Calculated properties

bixbyite In2O3 (Ia-3), Fe on In's site, charge +1, spin 2, on the In site with 6 O at a mean 2.19 Å, about C2 symmetry, nucleus: In with 6 O at 2.17 to 2.21 Å, 3.36 Å from the atom with the most spin, mean of 2 alike
functional: r²SCAN on HSE06 geometries
remark: the isotropic part lacks core polarization
Fermi contact hyperfine parameter a of ¹¹⁵In: 3.56 MHz
anisotropic ¹¹⁵In hyperfine interaction constant b (A∥ = a + 2b): 0.58 MHz

monoclinic InGaZnO4 (P2/m), defect pair of silicon replacing gallium and a zinc-on-gallium antisite defect, Ga and Zn ordered in rows, charge +1, spin 1/2, about C1 symmetry, nucleus: In with 6 O at 2.16 to 2.23 Å, 4.63 Å from the atom with the most spin
functional: DD-PBE0 on HSE06 geometries
remark: the isotropic part lacks core polarization
Fermi contact hyperfine parameter a of ¹¹⁵In: -16.2 MHz
anisotropic ¹¹⁵In hyperfine interaction constant b (A∥ = a + 2b): 0.42 MHz